Calculations on Gd_C in 3C-CSi (F-43m) (1×10²⁰ cm⁻³ defects in the +3 charge state, Gd displaced from the lattice site on relaxation, without phonon–carrier scattering) with PBEsol (partly with r2SCAN force constants) + T-matrix and Boltzmann transport (remark: the same calculation in r2SCAN missed its lab check on dopants that give free carriers; may not be converged in the phonon mesh; from a small supercell, whose images affect the defect strongly) yield a LTC at 300 K with the defect modelled solely by its mass difference ΔM of 163 W/(m·K).